DFT results

Co (Fm-3m), F-O pair (F off-centre on a vacant Co site and interstitial O), 108-site supercell by r²SCAN (remark: not checked against measurements; r2SCAN overstates cobalt's moment; may include binding to the vacancy beside F; the interaction reaches far, so further shells and periodic images may matter; only an order of magnitude, with no vibrational entropy) => log10 of the equilibrium pairing constant (the pairs' concentration over the product of the lone atoms', all per host atom, in dilute solution at 100 °C) 16.6, log10 of the equilibrium pairing constant (the pairs' concentration over the product of the lone atoms', all per host atom, in dilute solution at 400 °C) 9.2